Simulation summary

NbVIr2O8 (Immm)
functional: PBEsol+U
density of states within about 0.4 eV of the Fermi energy: 0.312 states/eV per atom
spin polarization ratio near the Fermi energy: 2.87 %
largest atomic spin magnetic moment: 1.248 μB

HfTiNi4 (F-43m)
functional: HSE12s
density of states within about 0.4 eV of the Fermi energy: 0.641 states/eV per atom

Cu₂HgSnS₂TeSe (Cm)
functional: LDA
density of states within about 0.4 eV of the Fermi energy: 0.164 states/eV per atom

AlBiSe₂ (C2/c)
functional: optB88-vdW
density of states within about 0.4 eV of the Fermi energy: 0.137 states/eV per atom

BaAuSn₃ (I4mm)
functional: HSE06
density of states within about 0.4 eV of the Fermi energy: 0.238 states/eV per atom

paramontroseite vanadium(IV) oxide (Pnma), (010) in-plane biaxial strain of -1.2%
functional: r²SCAN
density of states within about 0.4 eV of the Fermi energy: 0.410 states/eV per atom
spin polarization ratio near the Fermi energy: 99.91 %
largest atomic spin magnetic moment: 0.912 μB
elastic strain energy: 1.640 meV atom⁻¹
⟨σ_∥⟩ (tension positive): -2.106 GPa

ZrSc (Pbcm), 2/2 SL
functional: r²SCAN
density of states within about 0.4 eV of the Fermi energy: 1.201 states/eV per atom

Sc3ZnIn2 (P4/mmm)
functional: HSE06
density of states within about 0.4 eV of the Fermi energy: 0.453 states/eV per atom
frequency of the highest optical mode at Γ in the computed cell: 257.9 cm-1